Computed values

Task: estimate the r2SCAN result for orthorhombic MnCo3Ru2 [Amm2] (remark: doubtful: it includes the strain energy of another functional's geometry).
Answer: E_form 0.31 eV per atom

Q: What does LAK give for Sb on the Ge site (Sb_Ge) in tetragonal Ta2V2GeSi [P4mm] (1 of 4 replaced)?
A: The DOS within ~0.4 eV of EF is 0.548 states/eV per atom.